Relaxed structures from a DFT study of Be on Al's site at the threading edge (a-type) dislocation in AlN (P63mc)

They can include metastable forms and reference structures, such as a clean host or a free molecule. Learned potentials proposed many of the starting structures, and made any amorphous part.

The defect in the dipole's cell (Al339BeN340, charge -1), relaxed in r2SCAN:
680
Lattice="26.4386 0 -0.0002 1.6211 26.9622 -0.0001 0 0 9.9566" pbc="T T T"
Al 23.924 21.846 -0.001
N 8.981 9.06 1.826
N 22.191 16.242 1.805
N 20.906 19.136 1.819
N 23.485 19.119 1.823
N 18.92 0.208 1.898
N 22.187 0.18 1.898
N 15.623 0.345 1.899
N 25.479 0.263 1.898
N 2.366 0.421 1.899
N 12.299 0.539 1.901
N 5.695 0.586 1.901
N 8.996 0.648 1.902
N 20.569 2.835 1.896
N 23.807 2.847 1.896
N 0.639 2.941 1.898
N 17.324 2.906 1.898
N 3.956 3.102 1.901
N 14.035 3.061 1.901
N 7.322 3.3 1.904
N 10.68 3.279 1.904
N 19.007 5.526 1.894
N 22.189 5.491 1.893
N 25.379 5.535 1.895
N 15.804 5.637 1.9
N 2.165 5.655 1.9
N 12.529 5.842 1.909
N 5.462 5.869 1.909
N 8.98 6.245 1.935
N 20.659 8.195 1.884
N 23.725 8.196 1.884
N 17.614 8.288 1.885
N 26.777 8.291 1.885
N 3.334 8.476 1.883
N 14.625 8.465 1.884
N 11.751 8.737 1.862
N 6.205 8.761 1.86
N 22.192 10.892 1.872
N 19.21 10.961 1.875
N 25.176 10.956 1.875
N 1.682 11.141 1.879
N 16.27 11.143 1.879
N 4.585 11.386 1.875
N 13.367 11.375 1.876
N 7.484 11.626 1.862
N 10.477 11.62 1.863
N 20.718 13.617 1.859
N 23.665 13.61 1.859
N 17.806 13.819 1.873
N 26.58 13.805 1.873
N 3.051 14.042 1.878
N 14.897 14.044 1.878
N 5.982 14.246 1.875
N 11.972 14.244 1.875
N 8.979 14.315 1.874
N 19.331 16.476 1.863
N 25.053 16.452 1.863
N 1.511 16.704 1.877
N 16.433 16.718 1.876
N 4.459 16.891 1.88
N 13.489 16.897 1.879
N 7.464 16.988 1.88
N 10.489 16.99 1.88
N 26.3 19.349 1.873
N 18.075 19.375 1.871
N 2.834 19.52 1.881
N 15.103 19.54 1.88
N 5.889 19.633 1.884
N 12.058 19.644 1.884
N 8.975 19.676 1.885
N 23.937 21.834 1.899
N 20.391 21.858 1.892
N 27.319 22.046 1.894
N 17.029 22.088 1.892
N 4.152 22.208 1.893
N 13.78 22.245 1.892
N 7.374 22.303 1.892
N 10.575 22.318 1.892
N 22.168 24.471 1.898
N 25.494 24.54 1.899
N 18.842 24.589 1.899
N 2.396 24.715 1.896
N 15.515 24.79 1.897
N 5.704 24.872 1.896
N 12.233 24.927 1.897
N 8.975 24.955 1.897
Al 22.189 17.97 2.426
Al 22.184 20.648 2.364
Al 18.631 21.111 2.444
Al 25.711 21.077 2.446
Al 18.935 2.012 2.475
Al 22.188 1.983 2.475
Al 15.655 2.147 2.476
Al 25.457 2.061 2.476
Al 2.325 2.214 2.478
Al 12.329 2.346 2.478
Al 5.666 2.391 2.478
Al 8.998 2.465 2.478
Al 20.59 4.632 2.478
Al 23.791 4.643 2.478
Al 0.576 4.735 2.48
Al 17.383 4.704 2.479
Al 3.851 4.892 2.483
Al 14.132 4.856 2.482
Al 7.221 5.097 2.5
Al 10.791 5.07 2.506
Al 19.107 7.323 2.481
Al 22.191 7.288 2.48
Al 25.281 7.331 2.482
Al 1.907 7.449 2.485
Al 16.053 7.433 2.485
Al 4.901 7.635 2.488
Al 13.063 7.615 2.488
Al 7.718 7.939 2.497
Al 10.23 7.919 2.494
Al 20.683 9.989 2.478
Al 23.7 9.989 2.478
Al 17.688 10.086 2.48
Al 26.701 10.088 2.481
Al 3.214 10.276 2.481
Al 14.741 10.268 2.48
Al 6.114 10.537 2.478
Al 11.841 10.519 2.478
Al 8.979 10.761 2.477
Al 19.215 12.749 2.474
Al 22.19 12.674 2.471
Al 25.169 12.743 2.475
Al 1.662 12.94 2.477
Al 16.289 12.944 2.476
Al 4.575 13.175 2.479
Al 13.377 13.168 2.478
Al 7.495 13.379 2.482
Al 10.461 13.374 2.481
Al 20.715 15.388 2.462
Al 23.662 15.379 2.463
Al 17.818 15.615 2.471
Al 26.567 15.598 2.472
Al 3.036 15.837 2.478
Al 14.912 15.842 2.477
Al 5.983 16.022 2.481
Al 11.968 16.022 2.48
Al 8.977 16.087 2.481
Al 24.949 18.238 2.46
Al 19.433 18.269 2.458
Al 1.395 18.497 2.477
Al 16.544 18.515 2.475
Al 4.388 18.677 2.478
Al 13.556 18.685 2.477
Al 7.442 18.77 2.478
Al 10.509 18.773 2.478
Al 2.566 21.291 2.466
Al 15.358 21.316 2.466
Al 5.787 21.415 2.473
Al 12.157 21.428 2.473
Al 8.976 21.461 2.474
Al 20.487 23.647 2.46
Al 23.841 23.625 2.463
Al 27.205 23.826 2.469
Al 17.135 23.874 2.467
Al 4.083 23.992 2.472
Al 13.845 24.034 2.472
Al 7.355 24.093 2.474
Al 10.597 24.108 2.474
Al 22.169 26.285 2.47
Al 25.466 26.343 2.472
Al 18.871 26.394 2.471
Al 2.354 26.505 2.474
Al 15.549 26.589 2.473
Al 5.679 26.667 2.475
Al 12.25 26.729 2.474
Al 8.976 26.756 2.475
N 7.688 7.845 4.348
N 10.262 7.83 4.349
N 8.978 10.73 4.335
N 23.675 15.346 4.339
N 20.7 15.355 4.338
N 22.188 17.911 4.274
N 19.425 18.228 4.339
N 24.961 18.192 4.339
N 18.933 2.034 4.387
N 22.189 2.004 4.386
N 25.46 2.086 4.386
N 2.328 2.244 4.388
N 15.65 2.173 4.389
N 5.67 2.42 4.393
N 12.322 2.374 4.394
N 8.997 2.489 4.394
N 20.591 4.644 4.382
N 17.386 4.717 4.385
N 23.791 4.657 4.382
N 0.573 4.752 4.384
N 3.846 4.913 4.39
N 14.135 4.875 4.39
N 7.232 5.127 4.397
N 10.769 5.106 4.397
N 19.111 7.319 4.374
N 22.191 7.287 4.373
N 25.277 7.329 4.374
N 1.892 7.439 4.373
N 16.066 7.422 4.373
N 4.869 7.609 4.367
N 13.093 7.588 4.368
N 20.68 9.976 4.366
N 23.703 9.976 4.366
N 17.682 10.068 4.368
N 26.707 10.071 4.368
N 14.735 10.244 4.37
N 3.22 10.254 4.369
N 6.118 10.507 4.359
N 11.836 10.488 4.361
N 19.2 12.725 4.359
N 22.189 12.653 4.355
N 25.182 12.72 4.36
N 1.68 12.915 4.366
N 16.271 12.918 4.366
N 13.361 13.144 4.367
N 4.59 13.152 4.367
N 7.503 13.358 4.358
N 10.452 13.353 4.358
N 17.8 15.587 4.356
N 26.586 15.57 4.357
N 3.049 15.817 4.368
N 14.898 15.82 4.368
N 5.992 16.008 4.368
N 11.959 16.007 4.367
N 8.977 16.076 4.367
N 1.392 18.481 4.37
N 16.547 18.497 4.369
N 4.388 18.67 4.375
N 13.556 18.676 4.374
N 7.442 18.769 4.375
N 10.509 18.77 4.375
N 22.171 20.742 4.409
N 18.629 21.121 4.382
N 25.708 21.088 4.387
N 2.562 21.304 4.385
N 15.361 21.326 4.383
N 5.786 21.427 4.383
N 12.159 21.438 4.382
N 8.977 21.472 4.382
N 20.484 23.682 4.385
N 23.841 23.655 4.388
N 17.13 23.901 4.385
N 27.208 23.855 4.386
N 4.086 24.019 4.386
N 7.357 24.115 4.385
N 10.597 24.128 4.385
N 13.841 24.057 4.385
N 22.168 26.311 4.389
N 18.866 26.422 4.388
N 25.469 26.371 4.388
N 2.358 26.538 4.387
N 15.542 26.618 4.389
N 5.684 26.697 4.389
N 8.977 26.781 4.389
N 12.246 26.754 4.389
Al 12.541 5.849 4.943
Al 5.445 5.877 4.942
Al 8.976 6.302 4.866
Al 8.98 9.001 4.947
Al 18.918 0.226 4.962
Al 22.187 0.198 4.962
Al 25.479 0.287 4.963
Al 2.366 0.449 4.964
Al 15.621 0.367 4.962
Al 5.695 0.61 4.963
Al 12.298 0.56 4.962
Al 8.996 0.667 4.962
Al 17.325 2.924 4.963
Al 20.569 2.85 4.964
Al 23.807 2.865 4.964
Al 0.637 2.964 4.963
Al 3.954 3.128 4.962
Al 14.035 3.083 4.961
Al 7.322 3.325 4.956
Al 10.679 3.305 4.955
Al 19.013 5.535 4.963
Al 22.189 5.502 4.964
Al 25.374 5.547 4.963
Al 15.815 5.646 4.959
Al 2.153 5.667 4.959
Al 20.66 8.196 4.966
Al 23.723 8.197 4.966
Al 17.619 8.283 4.967
Al 26.772 8.288 4.967
Al 14.634 8.449 4.968
Al 3.326 8.462 4.968
Al 6.208 8.726 4.96
Al 11.749 8.702 4.96
Al 22.191 10.888 4.966
Al 25.179 10.949 4.967
Al 19.206 10.953 4.967
Al 1.688 11.125 4.967
Al 16.263 11.126 4.967
Al 4.595 11.364 4.967
Al 13.358 11.353 4.967
Al 7.493 11.598 4.966
Al 10.466 11.592 4.966
Al 20.714 13.61 4.964
Al 23.667 13.603 4.964
Al 17.797 13.801 4.963
Al 26.589 13.788 4.964
Al 3.062 14.022 4.967
Al 14.887 14.024 4.967
Al 5.993 14.228 4.969
Al 11.961 14.225 4.969
Al 8.978 14.3 4.968
Al 22.189 16.237 4.989
Al 19.334 16.449 4.957
Al 25.052 16.421 4.959
Al 1.509 16.684 4.969
Al 16.435 16.698 4.967
Al 4.461 16.877 4.971
Al 13.487 16.882 4.97
Al 7.465 16.98 4.971
Al 10.488 16.981 4.97
Al 20.951 19.016 5.019
Al 23.446 18.973 5.029
Al 18.121 19.347 4.973
Al 26.253 19.321 4.976
Al 2.812 19.511 4.973
Al 15.125 19.529 4.971
Al 5.881 19.632 4.971
Al 12.066 19.642 4.971
Al 8.976 19.677 4.97
Al 23.922 21.841 4.983
Al 20.392 21.872 4.989
Al 17.043 22.099 4.964
Al 27.304 22.06 4.966
Al 4.144 22.223 4.967
Al 7.372 22.316 4.967
Al 10.577 22.329 4.967
Al 13.788 22.255 4.965
Al 22.166 24.484 4.961
Al 18.843 24.605 4.963
Al 25.491 24.558 4.964
Al 2.393 24.74 4.965
Al 15.517 24.809 4.963
Al 5.703 24.895 4.965
Al 12.234 24.945 4.964
Al 8.976 24.973 4.965
N 11.751 8.736 6.84
N 6.205 8.761 6.839
N 8.981 9.06 6.804
N 7.484 11.626 6.841
N 10.477 11.62 6.841
N 20.721 13.638 6.84
N 23.662 13.63 6.84
N 22.192 16.335 6.829
N 25.063 16.447 6.832
N 19.323 16.473 6.832
N 18.92 0.207 6.876
N 22.186 0.179 6.876
N 15.622 0.346 6.878
N 25.479 0.263 6.877
N 2.365 0.42 6.877
N 12.299 0.539 6.879
N 5.694 0.586 6.879
N 8.996 0.648 6.881
N 20.569 2.835 6.874
N 23.807 2.847 6.875
N 0.639 2.941 6.877
N 17.325 2.906 6.876
N 3.956 3.102 6.879
N 14.034 3.062 6.879
N 7.322 3.3 6.882
N 10.68 3.279 6.882
N 19.008 5.527 6.873
N 22.189 5.492 6.871
N 25.379 5.535 6.873
N 15.804 5.638 6.878
N 2.165 5.656 6.879
N 12.529 5.842 6.887
N 5.461 5.869 6.887
N 8.98 6.245 6.913
N 20.659 8.198 6.862
N 23.724 8.199 6.862
N 17.615 8.29 6.864
N 26.776 8.293 6.864
N 3.334 8.476 6.861
N 14.625 8.464 6.862
N 22.192 10.899 6.851
N 19.212 10.967 6.854
N 25.174 10.962 6.854
N 1.682 11.141 6.857
N 16.269 11.142 6.858
N 4.586 11.385 6.854
N 13.367 11.375 6.854
N 17.804 13.818 6.851
N 26.583 13.804 6.851
N 3.052 14.041 6.857
N 14.897 14.043 6.856
N 5.982 14.246 6.853
N 11.972 14.244 6.853
N 8.979 14.315 6.852
N 1.512 16.7 6.856
N 16.432 16.715 6.855
N 4.459 16.89 6.858
N 13.489 16.897 6.857
N 7.464 16.988 6.858
N 10.489 16.99 6.858
N 20.959 19.099 6.856
N 23.44 19.074 6.861
N 26.278 19.335 6.854
N 18.098 19.362 6.853
N 2.828 19.517 6.86
N 15.111 19.538 6.859
N 5.887 19.632 6.863
N 12.06 19.644 6.863
N 8.975 19.676 6.864
N 23.957 21.823 6.876
N 20.351 21.861 6.87
N 27.32 22.04 6.873
N 17.026 22.084 6.872
N 4.152 22.206 6.871
N 13.78 22.244 6.871
N 7.373 22.303 6.871
N 10.575 22.317 6.871
N 22.167 24.464 6.877
N 25.494 24.539 6.879
N 18.838 24.594 6.878
N 2.396 24.714 6.875
N 15.514 24.79 6.875
N 5.703 24.872 6.875
N 12.233 24.927 6.875
N 8.975 24.955 6.875
Al 22.19 12.687 7.448
Al 20.735 15.432 7.437
Al 23.644 15.421 7.438
Al 17.821 15.615 7.45
Be 22.191 17.992 7.414
Al 19.48 18.251 7.444
Al 22.215 20.526 7.369
Al 18.633 21.105 7.422
Al 25.708 21.068 7.423
Al 2.565 21.289 7.445
Al 15.357 21.314 7.444
Al 20.48 23.638 7.436
Al 23.841 23.612 7.437
Al 27.203 23.822 7.446
Al 17.136 23.871 7.444
Al 13.845 24.034 7.45
Al 22.169 26.28 7.447
Al 25.465 26.341 7.45
Al 18.87 26.395 7.449
Al 18.935 2.011 7.453
Al 22.187 1.982 7.453
Al 15.655 2.148 7.454
Al 25.456 2.061 7.455
Al 2.325 2.214 7.456
Al 12.329 2.346 7.456
Al 5.666 2.391 7.456
Al 8.998 2.465 7.456
Al 20.59 4.632 7.456
Al 23.791 4.644 7.457
Al 0.576 4.735 7.458
Al 17.383 4.704 7.457
Al 3.85 4.892 7.461
Al 14.133 4.857 7.46
Al 7.221 5.097 7.478
Al 10.791 5.07 7.484
Al 19.107 7.325 7.459
Al 22.191 7.29 7.458
Al 25.28 7.332 7.46
Al 1.906 7.449 7.463
Al 16.054 7.434 7.463
Al 4.901 7.635 7.466
Al 13.063 7.615 7.466
Al 7.718 7.939 7.475
Al 10.23 7.919 7.473
Al 20.684 9.993 7.456
Al 23.7 9.993 7.456
Al 17.69 10.09 7.458
Al 26.699 10.091 7.459
Al 3.214 10.276 7.459
Al 14.742 10.268 7.458
Al 6.114 10.537 7.457
Al 11.841 10.519 7.456
Al 8.979 10.761 7.455
Al 19.22 12.76 7.451
Al 25.163 12.754 7.452
Al 1.662 12.939 7.455
Al 16.289 12.944 7.455
Al 4.575 13.175 7.457
Al 13.377 13.168 7.456
Al 7.495 13.379 7.46
Al 10.46 13.374 7.46
Al 26.565 15.596 7.452
Al 3.036 15.837 7.456
Al 14.912 15.842 7.455
Al 5.983 16.022 7.459
Al 11.968 16.022 7.459
Al 8.977 16.087 7.459
Al 24.909 18.216 7.45
Al 1.382 18.494 7.453
Al 16.559 18.513 7.451
Al 4.385 18.676 7.455
Al 13.56 18.684 7.455
Al 7.441 18.77 7.456
Al 10.51 18.773 7.456
Al 5.787 21.414 7.451
Al 12.157 21.428 7.451
Al 8.976 21.461 7.453
Al 4.082 23.991 7.45
Al 7.355 24.092 7.452
Al 10.597 24.108 7.452
Al 2.353 26.504 7.452
Al 15.549 26.589 7.451
Al 5.679 26.666 7.453
Al 12.25 26.729 7.453
Al 8.976 26.755 7.453
N 22.19 17.915 9.204
N 4.869 7.609 9.346
N 13.093 7.587 9.347
N 7.688 7.845 9.327
N 10.262 7.83 9.327
N 20.68 9.975 9.344
N 23.703 9.976 9.344
N 17.681 10.067 9.346
N 26.708 10.07 9.346
N 14.735 10.244 9.348
N 3.221 10.254 9.348
N 6.118 10.506 9.338
N 11.836 10.488 9.339
N 8.978 10.73 9.313
N 19.198 12.722 9.337
N 22.189 12.652 9.332
N 25.184 12.717 9.337
N 1.681 12.914 9.345
N 16.27 12.917 9.345
N 13.361 13.144 9.345
N 4.59 13.152 9.345
N 7.503 13.358 9.336
N 10.452 13.353 9.336
N 20.69 15.348 9.314
N 23.687 15.339 9.315
N 17.798 15.585 9.339
N 26.588 15.568 9.339
N 3.051 15.816 9.347
N 14.897 15.82 9.347
N 5.993 16.008 9.346
N 11.958 16.007 9.346
N 8.977 16.076 9.345
N 19.406 18.216 9.322
N 24.979 18.184 9.324
N 1.398 18.482 9.347
N 16.541 18.498 9.346
N 18.933 2.034 9.365
N 22.189 2.005 9.364
N 25.46 2.087 9.364
N 2.328 2.244 9.366
N 15.65 2.173 9.367
N 5.67 2.42 9.372
N 12.322 2.374 9.372
N 8.997 2.489 9.372
N 20.591 4.644 9.36
N 17.386 4.717 9.363
N 23.791 4.657 9.36
N 0.574 4.752 9.362
N 3.846 4.913 9.368
N 14.135 4.875 9.368
N 7.232 5.127 9.376
N 10.769 5.106 9.375
N 19.111 7.319 9.352
N 22.191 7.286 9.351
N 25.277 7.329 9.352
N 1.893 7.439 9.351
N 16.066 7.422 9.351
N 4.39 18.67 9.352
N 13.553 18.676 9.351
N 7.442 18.769 9.353
N 10.508 18.77 9.352
N 22.184 20.74 9.397
N 18.633 21.119 9.368
N 25.706 21.087 9.37
N 2.562 21.304 9.364
N 15.361 21.326 9.363
N 5.786 21.428 9.361
N 12.159 21.438 9.36
N 8.977 21.473 9.36
N 20.484 23.682 9.364
N 23.842 23.656 9.365
N 17.13 23.901 9.363
N 27.207 23.856 9.363
N 4.086 24.019 9.364
N 7.357 24.115 9.363
N 10.597 24.128 9.363
N 13.841 24.057 9.363
N 22.168 26.311 9.366
N 18.866 26.423 9.367
N 25.469 26.371 9.366
N 2.358 26.538 9.365
N 15.542 26.618 9.367
N 5.684 26.697 9.367
N 8.977 26.781 9.367
N 12.246 26.754 9.367
Al 8.976 6.302 9.844
Al 18.918 0.226 9.939
Al 22.187 0.199 9.94
Al 25.479 0.288 9.941
Al 2.366 0.449 9.942
Al 15.621 0.367 9.94
Al 5.695 0.61 9.941
Al 12.298 0.56 9.94
Al 8.996 0.667 9.94
Al 17.325 2.924 9.941
Al 20.569 2.85 9.942
Al 23.807 2.866 9.942
Al 0.637 2.964 9.941
Al 3.954 3.128 9.94
Al 14.035 3.083 9.939
Al 7.322 3.325 9.934
Al 10.679 3.305 9.934
Al 19.013 5.535 9.941
Al 22.189 5.502 9.942
Al 25.374 5.546 9.941
Al 15.815 5.645 9.938
Al 2.153 5.667 9.937
Al 12.541 5.848 9.922
Al 5.446 5.877 9.921
Al 20.66 8.195 9.944
Al 23.723 8.197 9.944
Al 17.619 8.282 9.945
Al 26.772 8.287 9.945
Al 14.633 8.449 9.946
Al 3.326 8.462 9.946
Al 6.208 8.726 9.938
Al 11.749 8.702 9.938
Al 8.98 9.001 9.925
Al 22.191 10.886 9.942
Al 25.18 10.947 9.944
Al 19.205 10.951 9.943
Al 1.689 11.125 9.945
Al 16.263 11.125 9.945
Al 4.595 11.364 9.945
Al 13.358 11.353 9.945
Al 7.493 11.598 9.944
Al 10.466 11.592 9.944
Al 20.713 13.607 9.936
Al 23.669 13.6 9.937
Al 17.797 13.8 9.94
Al 26.59 13.787 9.942
Al 3.062 14.022 9.945
Al 14.887 14.024 9.944
Al 5.993 14.228 9.947
Al 11.961 14.225 9.947
Al 8.978 14.3 9.946
Al 22.191 16.243 9.887
Al 19.333 16.446 9.935
Al 25.052 16.42 9.939
Al 1.51 16.685 9.944
Al 16.434 16.699 9.942
Al 4.461 16.877 9.949
Al 13.486 16.882 9.948
Al 7.465 16.98 9.949
Al 10.488 16.981 9.949
Al 20.953 19.017 9.911
Al 23.443 18.988 9.92
Al 18.114 19.346 9.946
Al 26.26 19.321 9.95
Al 2.816 19.512 9.95
Al 15.122 19.53 9.948
Al 5.882 19.632 9.949
Al 12.065 19.642 9.948
Al 8.976 19.677 9.949
Al 17.043 22.1 9.941
Al 27.304 22.061 9.943
Al 4.145 22.223 9.945
Al 7.372 22.317 9.945
Al 10.577 22.329 9.945
Al 13.788 22.256 9.944
Al 22.167 24.486 9.937
Al 18.843 24.606 9.939
Al 25.491 24.559 9.94
Al 2.393 24.74 9.942
Al 15.517 24.809 9.941
Al 5.703 24.895 9.943
Al 12.234 24.945 9.942
Al 8.976 24.973 9.943
Al 20.396 21.874 9.954
